- TiNb2S2Se4 (P3m1, no. 156): vdW-DF3-opt1 heat of formation -1.0 eV atom⁻¹
- Ca2CdO3 (P-3m1): evGW0@r2SCAN computed minimum direct energy gap 4.631 eV